| formula | space group | theory | energy above the ground-state hull [meV atom⁻¹] | calculated density [g/cm3] |
|---|---|---|---|---|
| orthorhombic AlO5Ti2 | Cmcm | r²SCAN+U | 37 | 3.86 |